First-principles data

crystal & method & remark & shortest adatom–Mn bond length at the global-minimum site [angstrom] & adatom height at the lowest-energy site, relative to the outermost atom of the clean surface [angstrom] & Bader charge in the most favourable adsorption site [e] & unsigned Hirshfeld spin moment of the adatom in its ground-state adsorption site [μB] \\
\hline
one Al adatom on Al(111) with substitutional Mn at x = 0.25 in the first atomic layer & GGA-PBEsol & the adatom is metastable, as it's lower once it enters or rearranges the surface; the adatom is partly embedded, or the surface buckles under it; the added element's arrangement is assumed & 2.40 & 0.96 & 0.32 & 0.02 \\